Crystal & Space group & Case & Method & Remark & Result \\
\hline
3C-silicon carbide & F-43m & vacancy–B defect pair (V$_{C}$–B$_{C}$), 3C polytype, charge 0, spin 1/2, about Cs symmetry, nucleus: C with 4 Si at 1.86 to 1.90 Å, 4.83 Å from the atom with the most spin, mean of 2 alike & DFT-HSE06 & - & ¹³C Fermi contact term a 20.1 MHz; axial component b of the carbon-13 hyperfine tensor (A∥ = a + 2b) 3.44 MHz; net spin within the atom's Voronoi cell 0.034 electrons; integrated s spin density inside the atomic PAW sphere 0.003 electrons; p-orbital spin population in the atom's PAW sphere 0.017 electrons \\
C & Fd-3m & Y on C's site, charge 0, spin 1/2, about Cs symmetry, nucleus: C with 4 C at 1.51 to 1.54 Å, 3.6 Å from the atom with the most spin, mean of 2 alike & r2SCAN on HSE06 geometries & in a test radical the isotropic part was over 25% off the all-electron value & ¹³C Fermi contact term a 8.60 MHz; axial component b of the carbon-13 hyperfine tensor (A∥ = a + 2b) 1.27 MHz \\